DFT results

a-TiO2, reaction Ti-O + CH3OH → Ti-OCH3 + H-O of one molecule with one Ti-O bond, transition state for one 2.08 Å Ti–O bond chosen for a low TS energy, attacked Ti bonded to 5 O, leaving O bonded to 2 Ti with a bond angle of 143° by r2SCAN+rVV10 (remark: a learned potential made the glass; other bonds change too; the attacked bond doesn't fully break) => Bader effective charge of the Ti being attacked 2.31 e, QTAIM charge of the leaving O atom -1.12 e, Bader charge of the molecule-derived O -1.20 e, net Bader charge on the transferring H 0.64 e